{"compound": "tetragonal V2CuSb3", "space_group": "P-4m2", "method": "DFT-r2SCAN", "number of 3d electrons per vanadium atom in filled states": 4.1, "vanadium 3d band centre (filled states only, Fermi level at zero) [eV]": -1.68, "number of 3d electrons per copper atom in filled states": 9.7, "copper 3d band centre (filled states only, Fermi level at zero) [eV]": -3.28, "number of 5s electrons per antimony atom in filled states": 1.7, "antimony 5s band centre (filled states only, Fermi level at zero) [eV]": -9.77}
{"compound": "orthorhombic KGaH2", "space_group": "Pnma", "method": "DFT-r2SCAN", "number of 1s electrons per hydrogen atom in filled states": 1.2, "occupied H 1s band center relative to the valence band maximum [eV]": -4.22}